Computed values

| Formula | System | Theory | V/N [Å3/atom] |
|---|---|---|---|
| η-manganese(II) nitride | -2.4% uniaxial strain along [001] | PET-OMat-S (machine-learned potential) | 9.6 |